DFT results

Au1 Cu1 Pt2 (R-3m) | HSE06 hybrid DFT (remark: doubtful: it includes the strain energy of another functional's geometry) | ΔEf: -0.11 eV per atom
Cu7Zn2Ga2 (Imm2) | GGA-PBEsol | ΔEf: -0.05 eV per atom
Cd1 S4 Zn3 (Pm) | HSE06 hybrid DFT | ΔEf: -0.88 eV per atom
Al4 As1 Ga4 Sb7 (Cm) | PET-MAD-S 1.6 (machine-learned potential) | ΔEf: -0.27 eV per atom
Cd2 Se1 Te2 Zn1 (I-4m2) | HSE06 hybrid DFT | ΔEf: -0.65 eV per atom
Cl6 Mg1 Mn2 (C2/m), freestanding sheet, layer count 1 | HSE06 hybrid DFT (remark: not the ground state; doubtful: it includes the strain energy of another functional's geometry) | ΔEf: -1.75 eV per atom
Ga6N3P2As (C222) | MACE-MPA-0 (machine-learned potential) | ΔEf: -0.23 eV per atom
TiMn2Sb (Fm-3m) | PET-OMat-S (machine-learned potential) | ΔEf: -0.24 eV per atom
Zr8Ga4BC3 (R-3m) | r2SCAN meta-GGA | ΔEf: -0.78 eV per atom
Co2 Cu1 Pt3 (P4/mmm) | HSE06 hybrid DFT (remark: doubtful: it includes the strain energy of another functional's geometry) | ΔEf: -0.36 eV per atom
Ba2 Cu3 O2 Se2 (I4/mmm) | HSE06 hybrid DFT (remark: doubtful: it includes the strain energy of another functional's geometry) | ΔEf: -1.36 eV per atom
K1 S1 Tl1 (Pnma) | HSE06 hybrid DFT (remark: doubtful: it includes the strain energy of another functional's geometry) | ΔEf: -0.75 eV per atom
Ba1 Ca3 La2 Nb2 O12 (Pm) | r2SCAN meta-GGA | ΔEf: -3.31 eV per atom
Mo2Se3Te (P-1) | OFR2 (remark: doubtful: it includes the strain energy of another functional's geometry) | ΔEf: -0.55 eV per atom
V2MnPd6 (C2/m) | SevenNet-l3i5 (machine-learned potential) | ΔEf: -0.21 eV per atom
VOF3 (vanadium oxytrifluoride) (Cmc21), freestanding sheet, layer count 1 | rVV10 | ΔEf: -2.71 eV per atom